Computed values

Task: estimate the DFT-HSE06 result for Ag2ZnO4 (I41/a) (on the lattice of Ag2CdO4).
Answer: calculated Eg^dir 2.157 eV